Calculations on rhenium impurity at the CSL Σ3 (111)[1-10] symmetric tilt boundary in face-centred cubic copper (most stable site, one solute atom per 0.66 nm²) with r2SCAN meta-GGA yield a shortest Re-Cu distance from the solute of 2.55 Å, a Bader charge of the Re solute of 0.02 e and a rhenium solute atomic volume from Voronoi analysis of 11.8 Å^3.